{"compound": "E-phase NiTiSi", "system": "(010) biaxial strain, ε∥ = -1.5%, ε⊥ = 0", "method": "DFT-PBEsol", "mean density of states in a window of roughly ±0.4 eV centred on EF [states/eV per atom]": 0.518, "E(ε) − E(0) [meV atom⁻¹]": 8.462, "avg. in-plane stress (+ = tension) [GPa]": -6.942}
{"compound": "Co₁₂NbTi₃", "space_group": "No. 65", "system": "(010) plane strained biaxially by -0.75%", "method": "DFT-PBEsol", "mean density of states in a window of roughly ±0.4 eV centred on EF [states/eV per atom]": 1.244, "E(ε) − E(0) [meV atom⁻¹]": 2.123, "avg. in-plane stress (+ = tension) [GPa]": -3.818}
{"compound": "Ga₄AgAu", "space_group": "No. 31", "system": "(010) plane strained biaxially by +1.6%", "method": "PW91", "mean density of states in a window of roughly ±0.4 eV centred on EF [states/eV per atom]": 0.335}
{"compound": "Mo₃WSeTe₇", "space_group": "No. 6", "system": "(001) plane strained biaxially by +2.4%", "method": "rev-vdW-DF2", "mean density of states in a window of roughly ±0.4 eV centred on EF [states/eV per atom]": 0.395, "avg. in-plane stress (+ = tension) [GPa]": 3.331}